With RPBE, we obtain for a (110)-oriented zinc-blende FeN surface (thickness t = 7.4 Å) (remark: doubtful) a work function φ of 4.84 eV.
With r2SCAN, we obtain for the (110) surface plane of RuRhAgAl intermetallic (F-43m) (thickness t = 4.4 Å) (remark: doubtful: it includes the strain energy of another functional's geometry) a surface energy γ of 1.68 J/m2.
With rev-vdW-DF2, we obtain for a 2D sheet of WMoO6 (tungsten molybdenum oxide) (Pm) (1 ML) (remark: doubtful) a valence band maximum below the vacuum level of 8.40 eV.
Calculations on a neutral vacancy on the nickel sublattice in LiAlNi4Se8 (lithium aluminum nickel selenide) (I-4m2) (28-atom cell, μ_i = μ_i(pure element)) with AM05 (remark: doubtful: it includes the strain energy of another functional's geometry) yield a defect formation enthalpy ΔH_f of 1.30 eV.
Calculations on Re substituting for Mo in TaMoS4 (P-6m2) (1 in 4) with vdW-DF-cx yield a substitutional energy of 1.43 eV.
Calculations on the (11-20) surface of NiPt (R-3m) (9.3 Å film) with MEAM (force field) yield a surface energy γ of 2.10 J/m2.
With r2SCAN+D3(BJ), we obtain for the (11-20) surface of BeSiP2 (R3m) (9.0 Å film) a CBM depth below vacuum of 5.27 eV.
Calculations on the (110) surface plane of CsKTe3 (cesium potassium telluride) (Cmc2_1) (thickness t = 13.9 Å) with HSE06@PBE yield a calculated electronic band gap of 1.25 eV.